Relaxed structures from a DFT study of interstitial O near the interface of amorphous Al2O3 on amorphous InGaZn4O7

They can include metastable forms and reference structures, such as a clean host or a free molecule. Learned potentials proposed many of the starting structures, and made any amorphous part.

A periodic cell (Al104Ga22In22O311Zn88, charge -2), relaxed in HSE06:
547
Lattice="11 11 0 -11 11 0 0 0 25.5228" pbc="T T T"
Zn 3.56 4.396 0.02
Al -7.388 12.348 0.002
Al 3.615 12.345 0.043
Zn 3.546 15.39 0.072
Zn 0.548 1.347 0.156
O -2.459 7.733 0.152
Zn 0.555 12.339 0.192
O -5.496 14.877 0.152
O 5.509 14.912 0.191
O -2.445 18.759 0.162
Al -0.311 4.587 0.334
Al -0.324 15.579 0.341
Zn 2.215 6.996 0.387
Zn -0.5 7.896 0.408
Zn -5.924 8.599 0.365
Zn 5.084 8.638 0.355
Zn 2.199 17.973 0.399
Zn -0.495 18.904 0.43
Ga -4.358 11.486 0.475
Ga 6.653 11.504 0.476
O -4 9.717 0.55
O 7.007 9.734 0.553
In -3.445 5.798 0.662
In -3.435 16.822 0.657
O -7.807 8.838 0.78
O 3.202 8.853 0.763
O 3.004 5.615 1.407
O -5.017 7.162 1.433
O 6 7.209 1.407
Zn -2.392 13.278 1.419
Zn 8.596 13.317 1.407
O 2.942 16.6 1.458
O -7.068 12.867 1.663
O 3.936 12.881 1.698
O -0.577 1.567 1.794
O -0.573 12.547 1.822
O -3.259 14.963 2.037
O -3.243 4.011 2.059
O -0.119 4.475 2.115
O 0.898 7.585 2.071
In -3.266 8.427 2.079
In 7.736 8.452 2.094
O -4.161 12.356 2.075
O 6.867 12.375 2.064
O -0.178 15.467 2.13
O 0.846 18.596 2.095
In -5.311 14.188 2.253
In 5.692 14.207 2.311
Zn 4.462 6.517 2.376
Zn 4.426 17.49 2.412
O -2.308 6.595 2.545
O -2.39 17.569 2.536
Zn 1.391 5.676 2.578
Zn -8.639 8.892 2.627
Zn 2.366 8.917 2.604
Zn 1.31 16.696 2.632
Zn 10.708 10.891 2.727
Zn -0.251 10.875 2.775
O -1.466 9.35 2.868
O -1.466 20.354 2.908
O -9.337 10.689 2.99
O 1.704 10.703 3.005
Ga -7.962 11.966 3.02
Zn 0.326 2.777 3.148
Ga 3.049 11.998 3.069
Zn 0.297 13.784 3.186
O 4.855 4.869 3.313
O 4.732 15.828 3.377
Zn -0.524 7.673 3.481
Zn -0.528 18.696 3.548
In -2.064 4.832 3.644
O -7.245 7.887 3.649
O 3.808 7.933 3.6
O -4.067 9.539 3.591
O 6.969 9.617 3.607
In -2.094 15.795 3.615
O 2.171 2.444 3.79
O -6.635 10.985 3.796
O 4.425 11.082 3.849
Zn -4.737 11.594 3.79
O 2.145 13.465 3.831
Zn 6.365 11.673 3.85
O -5.527 13.521 4.349
O 5.826 13.544 4.333
O 2.008 5.439 4.442
Zn 5.298 8.969 4.393
Zn -5.729 8.918 4.453
Ga -2.372 9.995 4.505
O 1.734 16.509 4.541
Ga 8.666 10.035 4.559
O -0.806 3.379 4.683
In 3.474 3.808 4.685
O -0.715 11.093 4.738
O 10.277 11.203 4.711
O -0.903 14.296 4.681
Zn -5.32 5.685 4.848
O 0.918 8.355 4.808
In 3.164 14.99 4.795
Zn -5.235 16.684 4.826
O 0.892 19.426 4.834
O -0.976 6.268 4.988
Zn 2.603 7.31 5.039
O -1.143 17.313 5.009
Zn -9.99 10.37 5.131
Zn 2.525 18.312 5.116
O -3.298 11.475 5.177
O -3.436 5.088 5.264
Zn 0.982 10.281 5.257
O -3.458 15.916 5.255
O 7.715 11.417 5.376
O 6.37 7.35 5.496
O -4.756 7.361 5.557
In 0.414 4.809 5.713
O -2.104 8.585 5.669
Zn -6.734 11.487 5.693
Zn 4.26 11.466 5.731
O -2.055 19.664 5.738
Zn -1.599 12.548 5.803
Ga -2.976 6.893 5.882
Zn 9.412 12.583 5.893
Ga -2.856 17.889 5.852
In 0.037 15.762 6.025
O -5.751 9.867 6.149
O -6.289 15.589 6.137
O 4.6 15.591 6.112
O 5.122 9.741 6.162
O -8.592 11.234 6.158
O 2.405 11.217 6.201
In -4.523 14.191 6.178
In 6.454 14.23 6.18
In -0.294 7.866 6.519
O 1.846 3.587 6.644
In -0.254 19.003 6.585
O 1.761 14.63 6.689
O 3.239 7.732 6.809
O -7.721 7.855 6.823
Zn 6.645 10.828 6.9
Zn -4.267 11.046 6.905
Zn 1.517 1.663 7.003
O 5.367 12.47 7.005
O -5.748 12.569 7.012
Zn 1.53 12.691 7.006
Zn 5.291 8.126 7.164
Zn -5.687 8.286 7.247
O -3.039 13.026 7.234
O 8.18 13.473 7.151
O 0.566 6.14 7.413
O 0.723 9.412 7.39
Zn 2.757 9.578 7.431
O 0.702 17.351 7.39
O -0.314 1.536 7.549
Zn -8.321 9.652 7.465
O -0.309 12.38 7.462
O 0.686 20.571 7.454
O -1.343 15.477 7.606
O -2.29 6.948 7.677
O -2.352 18.038 7.697
Zn 4.792 5.084 8.012
Zn 4.728 16.178 7.972
Zn 2.357 6.761 8.206
O 6.29 15.094 8.18
Zn 2.43 17.85 8.227
O -4.486 15.163 8.252
O -4.257 9.772 8.42
Zn -1.352 13.75 8.352
Zn -1.312 2.899 8.526
Ga 2.006 3.827 8.513
O -5.381 6.849 8.514
O 5.582 6.805 8.492
O 6.74 9.737 8.473
Zn 0.06 10.792 8.543
Zn -6.805 12.162 8.576
Zn 4.243 12.177 8.561
Ga 2.005 14.862 8.563
Zn -0.029 21.907 8.619
Zn -3.592 16.804 8.671
Zn -3.663 5.666 8.828
O -8.499 13.081 8.836
O 2.555 13.111 8.829
Zn 6.99 13.395 8.802
O -7.197 10.288 8.928
O 3.829 10.297 8.891
Zn -4.09 13.388 8.897
Zn -0.536 16.66 8.895
Zn -0.695 5.734 8.98
In -2.764 8.542 9.045
O 3.174 5.104 9.064
In 8.288 8.59 9.115
O 3.164 16.157 9.091
O -2.178 4.507 9.341
O 0.444 4.029 9.432
O -1.514 10.12 9.567
O 0.517 15.019 9.588
O 9.466 10.171 9.688
O 2.4 7.698 9.842
O 5.679 12.437 9.923
O 2.356 18.725 9.885
O -5.368 12.401 9.954
Zn -5.314 10.255 10.108
Zn 5.694 10.281 10.113
O 8.561 13.076 10.078
O -2.375 13.168 10.078
O 1.171 10.913 10.159
O -9.885 10.956 10.194
O -0.49 7.138 10.292
O -3.443 18.045 10.307
O -0.558 17.979 10.29
O -3.447 7.123 10.376
Zn -5.48 7.297 10.405
Zn 5.518 7.264 10.368
In -8.188 9.596 10.706
In 2.855 9.596 10.654
Ga -2.402 11.373 10.698
Ga 8.557 11.415 10.852
In -8.944 12.674 10.928
In 2.122 12.666 10.895
Ga -2.574 3.7 11.114
Ga 1.16 7.221 11.082
Ga 1.081 18.224 11.08
O 4.776 8.839 11.216
Zn -0.252 9.758 11.202
Zn 3.487 5.058 11.256
O -6.238 8.869 11.255
O -3.782 10.431 11.325
O -7.393 14.147 11.316
Zn 3.449 16.108 11.294
Zn 0.411 4.402 11.401
O 7.159 10.443 11.4
Ga 5.377 13.513 11.378
O 3.661 14.172 11.388
O -4.439 14.795 11.444
O 6.607 14.911 11.364
Zn -0.246 20.965 11.362
Ga -5.711 13.393 11.479
Ga -2.669 14.407 11.493
Zn 0.37 15.351 11.524
Zn -2.016 6.97 11.705
O -1.53 15.797 11.742
Zn -2.064 17.969 11.707
O -1.398 4.952 11.84
O 3.476 11.315 11.763
O -6.042 6.149 11.924
O 4.949 6.142 11.922
O -7.758 11.265 11.897
O 1.226 8.801 12.012
O -1.126 11.279 12.003
O 1.157 19.802 12.006
O 1.741 5.742 12.075
O 1.68 16.742 12.065
O 0.719 2.667 12.166
O 9.819 11.457 12.162
O 0.718 13.537 12.151
O -1.6 8.667 12.608
O -1.6 19.708 12.569
Zn -4.54 5.315 12.81
Zn -4.558 16.304 12.811
O -2.526 2.641 12.89
Zn -6.344 7.816 13.014
Zn 4.715 7.864 12.97
Zn -3.263 9.636 13.02
Zn 7.735 9.592 13.039
Ga -0.726 12.697 13.001
O -2.487 13.341 12.998
Ga -0.798 1.992 13.136
O -5.647 12.576 13.109
O 5.594 12.683 13.137
Al 4.072 11.557 13.376
Al -7.047 11.495 13.466
O -3.011 17.364 13.485
O -2.99 6.273 13.602
Zn 0.017 8.632 13.666
Zn 0.007 19.699 13.69
Zn -1.323 5.336 13.797
Zn -1.22 16.459 13.787
O 2.988 7.573 13.877
O 2.933 18.468 13.882
Al 2.048 6.06 14.05
Zn 1.606 2.733 14.143
O -4.687 8.296 14.104
O 6.3 8.372 14.082
Ga 7.148 13.422 14.13
Zn 1.624 13.863 14.127
Al 1.872 16.916 14.064
O 2.833 4.412 14.231
O 0.249 6.728 14.213
O 3.109 12.661 14.229
Zn -6.529 14.027 14.245
Zn 4.391 14.182 14.151
O -6.803 9.936 14.344
O 4.204 10.033 14.31
O 0.504 15.515 14.26
O 3.033 15.508 14.252
O -0.416 3.815 14.388
O -4.72 15.118 14.419
O 6.28 15.078 14.37
O 0.217 17.926 14.371
O 0.165 1.331 14.484
O -7.9 12.583 14.478
O 7.205 10.655 14.62
O 0.001 12.552 14.613
Ga -3.194 14.043 14.603
O -3.754 10.549 14.678
O 1.207 9.793 14.751
O 1.271 20.717 14.817
Al -8.179 8.867 14.935
Al 2.807 9 14.904
Al -3.468 18.346 14.933
Al -3.419 7.347 14.973
O -1.815 15.086 14.976
Al -5.237 9.739 15.253
Al 5.756 9.793 15.251
Al -10.589 11.059 15.583
Al 0.348 11.142 15.57
O -1.951 7.912 15.814
O 7.823 12.883 15.783
Al -0.274 14.921 15.909
O -2.127 18.988 15.861
O 4.335 5.71 16.034
O 1.809 5.984 15.962
Al 0.196 6.731 16.03
O -1.265 10.496 16.003
O 9.753 10.48 15.983
Al 8.14 11.171 15.989
O -3.206 12.852 15.992
Al -0.215 3.821 16.108
Al 2.983 4.444 16.139
Al -2.909 11.155 16.053
Al 3.054 15.46 16.149
Al -5.097 15.825 16.116
Al 5.962 15.766 16.077
O 4.473 16.716 16.101
O 1.965 17.052 16.051
Al 0.359 17.755 16.15
O 4.66 14.23 16.178
O -6.349 14.264 16.235
O 1.545 14.321 16.248
O -4.231 17.414 16.183
O 1.512 3.294 16.277
O -4.022 6.343 16.281
O 3.136 8.491 16.539
O -0.914 5.466 16.574
O -7.825 8.441 16.601
O -5.647 11.158 16.58
O 5.332 11.186 16.552
O -4.754 8.838 16.713
O 6.228 8.895 16.702
O -0.738 16.574 16.766
O -3.599 4.133 17.019
O 0.355 8.214 17.027
Al -1.236 9.008 16.958
Al -1.272 19.998 16.96
O -10.054 11.564 17.099
O 0.967 11.596 17.06
O -3.614 15.21 17.077
O 0.35 19.275 17.08
O -1.119 2.904 17.234
Al -6.092 12.777 17.162
Al 4.872 12.785 17.15
O -1.054 14.053 17.265
Al 3.534 6.476 17.443
Al 3.506 17.509 17.409
Al 1.66 2.029 17.53
Al -2.501 5.425 17.501
Al 1.646 13.085 17.5
Al 8.001 13.54 17.53
Al -2.959 13.615 17.612
Al -2.312 16.329 17.577
O 7.73 10.965 17.725
Al 6.46 7.445 17.763
Al -4.589 7.456 17.839
Al 1.932 8.681 17.804
O -3.266 10.856 17.782
Al 1.941 19.689 17.846
O 3.074 4.739 17.944
O 3.305 12.562 17.95
Al -4.943 10.201 17.984
Al 6.062 10.222 17.963
O -7.676 12.559 17.967
O 3.13 15.728 17.956
O 6.202 13.311 18.248
O -4.777 13.322 18.284
O 5.051 6.566 18.446
O -5.995 6.601 18.492
O -3.184 17.57 18.538
O -3.23 6.611 18.62
O 2.44 7.23 18.612
O 2.405 18.212 18.634
O -1.442 9.409 18.68
O -1.499 20.439 18.679
O 2.196 10.044 18.845
O 1.119 2.954 18.935
O -8.774 10.048 18.878
O -2.093 12.844 19.027
O 1.164 13.942 18.963
Al -0.784 3.092 19.077
O -1.833 4.582 19.069
O -4.983 8.82 19.126
O 6.046 8.815 19.098
O 8.832 12.88 19.06
Al -0.714 14.091 19.078
Al -2.045 11.093 19.233
Al 8.943 11.125 19.229
Al 3.303 11.357 19.238
O -1.835 15.535 19.174
O -5.922 11.117 19.33
O 5.063 11.103 19.31
Al -7.674 11.361 19.269
Al 2.517 4.185 19.496
Al 2.534 15.188 19.491
Al 5.753 14.097 19.737
Al -5.252 14.104 19.76
O -4.544 4.688 20.071
O 1.15 5.31 20.064
Al -2.799 5.616 20.147
Al -5.808 5.925 20.1
Al 5.204 5.942 20.088
Al -0.962 8.481 20.078
O -7.048 14.111 20.127
O 3.963 14.107 20.126
O -4.548 15.697 20.091
O 1.15 16.292 20.084
Al -0.99 19.508 20.069
O 0.76 8.398 20.181
Al -2.824 16.631 20.154
O 0.734 19.415 20.183
Al 2.049 6.97 20.327
O -0.311 11.224 20.294
O 10.683 11.251 20.281
Al 2.029 17.959 20.342
Al 1.191 10.139 20.435
Al -9.816 10.15 20.444
O -1.621 6.969 20.479
O -1.679 18.007 20.468
O 3.58 5.585 20.631
Al -5.953 8.629 20.586
Al 5.074 8.646 20.565
O -3.226 10.823 20.57
O 7.763 10.825 20.559
O 3.574 16.571 20.66
Al -4.891 11.33 20.838
Al 6.099 11.335 20.817
O -8.551 11.432 20.814
O 2.457 11.41 20.801
O -0.471 3.044 20.924
O -0.439 14.012 20.938
O -7.678 8.323 20.995
O 3.345 8.329 20.974
O -5.148 7.146 21.216
O 5.871 7.158 21.2
O -5.101 13.048 21.172
O 5.912 13.049 21.154
Al 0.565 4.376 21.407
Al 0.583 15.348 21.426
O -1.479 9.172 21.646
Al -0.259 1.445 21.655
O -5.693 9.985 21.663
O 5.318 9.992 21.656
Al -0.245 12.419 21.669
O -1.481 20.192 21.65
Al -6.746 13.618 21.862
Al 4.267 13.624 21.856
O 2.181 3.77 22.027
O -2.63 5.545 22.024
O -2.626 16.556 22.033
O 1.849 6.642 22.133
O 2.195 14.755 22.06
Al -1.967 7.291 22.19
Al -2.58 10.485 22.231
Al 8.412 10.498 22.227
O 1.839 17.633 22.15
Al -1.971 18.299 22.192
O -10.047 10.075 22.384
O 0.961 10.063 22.38
Al 3.284 5.334 22.498
O -1.755 12.126 22.534
O 9.235 12.143 22.518
Al 3.282 16.324 22.52
Al -8.66 11.321 22.602
Al 2.355 11.318 22.59
Al 2.994 8.063 22.743
Al -8.017 8.05 22.76
O -7.049 12.143 22.797
O 3.964 12.145 22.78
O -6.289 15.074 22.818
O 4.716 15.069 22.832
O 1.056 1.63 22.926
O 1.072 12.612 22.94
O -0.215 4.813 22.953
O -3.366 7.926 23.002
O 7.638 7.933 23.014
O -4.148 11.303 23.018
O 6.851 11.313 23.022
O -0.213 15.805 22.96
Al -5.024 7.202 23.087
Al 5.982 7.214 23.085
O -6.787 6.807 23.181
O 4.221 6.815 23.159
Al -2.049 4.587 23.343
O -0.558 7.485 23.274
Al -2.042 15.584 23.339
O -0.559 18.489 23.27
Al -0.375 9.297 23.371
Al -5.93 10.552 23.383
Al 5.078 10.571 23.377
O -3.443 14.375 23.397
O 7.547 14.384 23.406
Al -0.383 20.303 23.372
O -7.736 9.828 23.485
O 3.271 9.839 23.477
Al -3.097 12.655 23.546
Al 7.899 12.666 23.541
Al 0.833 6.356 23.648
Al 0.821 17.348 23.659
Al 1.633 3.28 23.752
Al 1.648 14.264 23.778
O -2.025 9.93 23.893
O 8.974 9.949 23.892
Al -4.958 15.212 23.998
Al 6.032 15.214 24.019
O 2.273 5.091 24.071
O -5.25 8.846 24.087
O 5.755 8.864 24.079
O 2.272 16.085 24.099
O -4.456 5.87 24.214
O 1.95 7.863 24.212
O -4.464 16.872 24.214
O 1.941 18.854 24.231
Al -3.304 8.88 24.538
Al 7.702 8.896 24.544
O -8 13.743 24.743
O 3.018 13.738 24.77
Al -8.881 9.559 24.997
Al 2.122 9.568 24.987
O 0.389 3.175 25.082
O -1.924 4.735 25.123
O 0.301 9.52 25.084
O -5.959 11.401 25.073
O 5.043 11.413 25.081
O 0.394 14.166 25.104
O -1.93 15.736 25.119
O 0.297 20.525 25.087
O -2.979 12.465 25.266
O 8.034 12.478 25.258
O 0.342 6.15 25.41
O -8.835 11.322 25.448
O 0.327 17.146 25.422
O 2.17 11.321 25.469
